First-principles data

According to r²SCAN+rVV10+SOC, the (10-10) facet of HfPdSi (space group P-62m) (18.9 Å film) (remark: doubtful: it includes the strain energy of another functional's geometry) has a surface energy of 2.32 J/m2.
At the DFT (LDA) level, the (101) facet of YTi$_{2}$Rh$_{3}$ (space group P4/mmm) (8.8 Å film) (remark: doubtful: it includes the strain energy of another functional's geometry) shows a surface energy of 2.24 J/m2.